First-principles data

According to LAK, TiSiCO6 in P2 (remark: doubtful: it includes the strain energy of another functional's geometry) has an alloy formation enthalpy from the C222 parent compounds TiSi2O6 and TiC2O6 of 0.609 meV per atom.